Calculated properties

Within r2SCAN+U, CaNiPd3O8 in R-3m is found to have a c_V(298 K) of 0.437 J g⁻¹ K⁻¹.
Within r2SCAN+U and HSE06, double perovskite Pr2CoTiO6 is found to have an ε_inf of 4.80, a lattice contribution to the static dielectric constant of 19.1, a refraction index of 2.19, a birefringence Δn of 0.027, a sub-gap reflectivity R of 0.139 and an electronic polarizability of 16.3 Å³ per formula unit.